Compound & Case & Theory & Remark & Result \\
\hline
H-terminated Ge(111) (one H per surface Ge atom) & etch step (*Ge)SiF3 + H2O(g) → *GeH + SiF3(OH)(g) (H2O breaking the last Si-Ge back bond), 1.25 nm² cell & transition-state theory on HSE06-D3(BJ)//r²SCAN+rVV10 with a ωB97M-V cluster correction & r2SCAN+rVV10 missed its lab check on barriers & base-10 logarithm of the reaction rate in s⁻¹ per unoccupied site, starting from the gaseous reactant at 1 Torr and 25 °C -19.6; base-10 logarithm of the reaction rate in s⁻¹ per unoccupied site, starting from the gaseous reactant at 1 Torr and 250 °C -10.2; base-10 logarithm of the reaction rate in s⁻¹ per unoccupied site, starting from the gaseous reactant at 1 Torr and 600 °C -5.0; common logarithm of the rate coefficient in s⁻¹ for crossing the barrier from the adsorbed state at 25 °C -12.6 \\
(101) face of α-cristobalite (SiO₂) bearing 4.9 single silanols (≡Si–OH) per square nanometre & reaction O-Ti(OMe)3* + H2O → O-Ti(OH)(OMe)2* + MeOH (co-reactant's ligand exchange; following O-H* + Ti(OMe)4 → O-Ti(OMe)3* + MeOH; the grafted Ti is bonded to one O and one OH of the surface), 1.63 nm² cell & transition-state theory on HSE06-D3(BJ)//r²SCAN+rVV10 & r2SCAN+rVV10 missed its lab check on barriers; the products lie above the transition state & base-10 logarithm of the forward reaction rate (s⁻¹ per vacant site) for the gaseous reactant at 1 Torr and 300 °C 4.9; base-10 logarithm of the forward reaction rate (s⁻¹ per vacant site) for the gaseous reactant at 1 Torr and 400 °C 4.3; common logarithm of the rate coefficient in s⁻¹ for reaction from the adsorbed state at T = 100 °C 8.7; common logarithm of the rate coefficient in s⁻¹ for reaction from the adsorbed state at T = 200 °C 9.4; common logarithm of the rate coefficient in s⁻¹ for reaction from the adsorbed state at T = 300 °C 9.8; common logarithm of the rate coefficient in s⁻¹ for reaction from the adsorbed state at T = 400 °C 10.1 \\
H-terminated Si(100)-(2×1) with one H per dimer atom & reaction Si-H* + Ge2H6 → Si-GeH3* + GeH4 (ligand exchange on a hydrogen-ended surface; GeH3 = germyl), 1.18 nm² cell & transition-state theory on HSE06-D3(BJ)//r²SCAN+rVV10 with a ωB97M-V cluster correction & not checked against measurements & base-10 logarithm of the forward reaction rate (s⁻¹ per vacant site) for the gaseous reactant at 1 Torr and 100 °C -28.2; base-10 logarithm of the forward reaction rate (s⁻¹ per vacant site) for the gaseous reactant at 1 Torr and 200 °C -21.8; base-10 logarithm of the forward reaction rate (s⁻¹ per vacant site) for the gaseous reactant at 1 Torr and 300 °C -17.7; base-10 logarithm of the forward reaction rate (s⁻¹ per vacant site) for the gaseous reactant at 1 Torr and 400 °C -14.7; common logarithm of the rate coefficient in s⁻¹ for reaction from the adsorbed state at T = 100 °C -23.2; common logarithm of the rate coefficient in s⁻¹ for reaction from the adsorbed state at T = 200 °C -15.5 \\